{"formula": "In4AlN4As", "sg": "R3m", "case": "-1.2% uniaxial strain along [0001]", "xc": "DFT (r2SCAN)", "mean lateral strain ε_lat [%]": 0.316}